the reaction HI* + O* → OH* + I* on Al/Ir-terminated IrAl(110) by rev-vdW-DF2 → I-H bond length in the transition state (breaking bond) 1.66 Å, TS H···O distance (bond formation) 4.17 Å, modulus of the imaginary harmonic frequency of the transition structure on a rigid slab 111 1/cm, q_Bader(ads) at the TS -1.26 e, ΔZPE‡ (forward) -0.01 eV